First-principles data

An In atom (bonded to 4 O; to 5 O without the defect; 2.16 Å from the defect) at an O vacancy (charge 0; the missing O was bonded to 3 In and 1 Ga; nearest metals In at 1.6 Å, In at 2.2 Å, In at 2.5 Å, Ga at 2.6 Å and Zn at 3.4 Å) in amorphous InGaZnO4 of low density (4.75 g/cm³) was studied in LAK on r²SCAN geometries (remark: such values missed their lab check, which had only other elements; a learned potential made the glass), where its ¹¹⁵In quadrupolar coupling constant C_Q equals -152 MHz.